Simulation summary

crystal  space group  case  functional  remark  result
Hf5SnSb2  I4/mcm  (101) surface, 7.5 Å film  DFT (r2SCAN)  -  calculated E_gap 0.00 eV
Rh3MnSc2(10-10) surface  P-3m1  11.5-Å-thick slab  DFT (PBEsol)  -  avg. NN distance rNN 2.596 Å; film thickness t from the outermost nuclear positions 10.16 Å; closest atom–atom distance 2.447 Å
Ag2KCs3As2  Pm  -  DFT (PBEsol)  -  average volume per atom 33.8 Å3/atom
Mo2V9ZrSi4  P1  distant dopant pair  HSE12  doubtful: it includes the strain energy of another functional's geometry  energy of the pair relative to the two isolated defects -0.564 eV
tetragonal InTe  -  calcium on the indium site (Ca_In) (10-fold site), on 1 of 16 sublattice sites  hybrid DFT (HSE06)  doubtful: the cell's symmetry or starting geometry may have kept it from a lower structure  ΔE_sub -2.00 eV
AgSCO3F3  R-3  sheet, 1 layer  rev-vdW-DF2  -  harmonic mean of the directional hole effective masses 1.690 m_e
WMo4Al2  R3m  -  hybrid DFT (HSE06)  -  average volume per atom 15.4 Å3/atom
Sr4Mg5La  P4/mmm  (110) surface, 11.5 Å film  DFT (PBEsol)  -  E_surf 0.60 J m-2
Ni3Sb4O6F6  I-43m  -  hybrid DFT (HSE06)  not the ground state  calculated widest band gap in the vicinity of the Fermi level 4.159 eV; calculated gap between the highest occupied and lowest unoccupied levels 4.159 eV; maximum atom-resolved spin moment 1.800 μB
Zn2Hg3MgTe6  P3m1  neutral interstitial mercury (Hg_i), 36-atom supercell, elemental reference states  DFT (r2SCAN)  doubtful: it includes the strain energy of another functional's geometry  formation energy E_f 1.66 eV
InPd2Ce2(100) surface  P4/mbm  3.8-Å-thick slab  DFT (PBEsol)  -  vacuum work function 2.72 eV
X1-La2SiO5  -  barium on the lanthanum site (Ba_La) (7-fold site), on 1 of 8 sublattice sites  DFT (r2SCAN)  -  total magnetic moment per cell 1 μB; maximum atom-resolved spin moment 0.466 μB